DFT results

Crystal	System	Theory	Remark	Result
Lu/Ta co-substituted Pca2₁ HfO₂ (Lu on 6.25% of cation sites, Ta on 6.25% of cation sites)	stress-free, single Hf₂₈Lu₂Ta₂O₆₄ special quasirandom structure, collective polarization reversal through the Pbcm intermediate with oxygen crossing the cation planes	r2SCAN meta-GGA	not checked against measurements	switching barrier 176.0 meV per formula unit; energy of the reversed state relative to the start, with the dopants left in place 0.2 meV per formula unit; spontaneous polarization (half the charge switched along c) 69.2 μC/cm²
polar Pca2₁ orthorhombic ZrO₂	(001) thin film, -1% biaxial misfit strain, collective polarization reversal with O²⁻ moving across the cation layers, via space group Pbcm	RPA@r2SCAN on r2SCAN+rVV10 geometries	not checked against measurements	switching barrier 146.4 meV per formula unit
w-Ga₀.₇₅Sc₀.₂₅N:B with B at 4.17% of cation sites	unstressed, one Ga₃₄Sc₁₂B₂N₄₈ SQS, uniform polarity inversion across the flat-layer hexagonal state	DFT-LDA	not checked against measurements	switching barrier 244.9 meV per formula unit; energy of the reversed state relative to the start, with the dopants left in place -0.7 meV per formula unit
polar orthorhombic (Pca21) HfO2 with Ti on 6.25% of the cation sites	(111) film at -1% biaxial strain, one quasi-random Hf30Ti2O64 cell, uniform polarization reversal with oxygen crossing the cation planes, through Pbcm	HSE06 on r2SCAN+rVV10 geometries	not checked against measurements	switching barrier 169.9 meV per formula unit
wurtzite-structure AlN containing 25 at.% magnesium and 25 at.% titanium relative to total cations	unstressed, one Al₂₄Mg₁₂Ti₁₂N₄₈ SQS, uniform polarity inversion across the flat-layer hexagonal state	DFT-LDA	not checked against measurements; probably an upper bound	switching barrier 20.1 meV per formula unit
wurtzite ZnO with Na on 4.17% of the cation sites and Sc on 4.17% of the cation sites	stress-free, one quasi-random Zn44Na2Sc2O48 cell, lowest unconstrained path found for polarization reversal in 48 formula units	HSE06 on r2SCAN+rVV10 geometries	not checked against measurements	switching barrier 52.5 meV per formula unit
HfO₂:Al (Pca2₁, 6.25% cation-site substitution, 1.56% of O sites vacant for charge balance)	at zero stress, one Hf₃₀Al₂O₆₃ SQS realization, spatially uniform switching, roles of polar and spacer layers exchanged	HSE06 on r2SCAN+rVV10 geometries	not checked against measurements; may be too low, as this method's own top may lie elsewhere; another path to the same state is lower	switching barrier 38.7 meV per formula unit
polar orthorhombic (Pca21) HfO2 with Si on 6.25% of the cation sites	(111) film at -2% biaxial strain, one quasi-random Hf30Si2O64 cell, uniform polarization reversal with the polar and spacer layers swapping roles	r2SCAN meta-GGA	not checked against measurements; another path to the same state is lower	switching barrier 19.4 meV per formula unit
ZrO₂:Sm (Pca2₁, 6.25% cation-site substitution, 1.56% of O sites vacant for charge balance)	cell relaxed to zero stress, single Zr₃₀Sm₂O₆₃ SQS, lowest-energy polarization inversion path found with no imposed uniformity, 32 f.u.	DFT-LDA	not checked against measurements	switching barrier 24.4 meV per formula unit
w-Al₀.₆₇Sc₀.₃₃N:Ga with Ga at 33.3% of cation sites	cell relaxed to zero stress, single Sc₁₆Al₁₆Ga₁₆N₄₈ SQS, lowest-energy polarization inversion path found with no imposed uniformity, 48 f.u.	r2SCAN+rVV10	not checked against measurements	switching barrier 72.8 meV per formula unit
wurtzite AlN with Zn on 33.3% of the cation sites and Ta on 16.7% of the cation sites	stress-free, one quasi-random Al24Zn16Ta8N48 cell, lowest unconstrained path found for polarization reversal in 48 formula units	r2SCAN meta-GGA	not checked against measurements	switching barrier 36.7 meV per formula unit
hexagonal wurtzite AlN containing scandium on 41.7% of cation sites, arranged as whole columns along [0001]	Al₂₈Sc₂₀N₄₈ cell at zero stress, most favorable ferroelectric switching path found without constraints in 48 formula units	GGA-PBEsol	not checked against measurements	switching barrier 38.0 meV per formula unit
Hf₀.₅Zr₀.₅O₂:Al (Pca2₁, 6.25% cation-site substitution, 1.56% of O sites vacant for charge balance)	(111) film under +2% biaxial strain, one quasirandom Hf₁₅Zr₁₅Al₂O₆₃ supercell, lowest of the unconstrained polarization-reversal paths found, 32 f.u. reversed	r2SCAN+rVV10	not checked against measurements	switching barrier 27.0 meV per formula unit
polar orthorhombic (Pca21) ZrO₂ with 12.5% Ge on the cation sites, the dopants filling adjacent cation planes in turn, normal to the a axis	Zr₂₈Ge₄O₆₄ cell at zero stress, most favorable ferroelectric switching path found without constraints in 32 formula units	GGA-PBEsol	not checked against measurements	switching barrier 13.7 meV per formula unit
Hf₀.₅Zr₀.₅O₂:Mg (Pca2₁, 3.12% cation-site substitution, 1.56% of O sites vacant for charge balance)	unstressed, one Zr₁₆Hf₁₅MgO₆₃ SQS, uniform polarization inversion, polar → tetragonal → reversed polar	DFT-LDA	not checked against measurements	switching barrier 42.2 meV per formula unit; energy of the reversed state relative to the start, with the dopants left in place 9.6 meV per formula unit; spontaneous polarization (half the charge switched along c) 52.1 μC/cm²
w-AlN:Yb with Yb at 25% of cation sites	cell relaxed to zero stress, single Al₃₆Yb₁₂N₄₈ SQS, lowest-energy polarization inversion path found with no imposed uniformity, 48 f.u.	r2SCAN+rVV10	not checked against measurements	switching barrier 69.6 meV per formula unit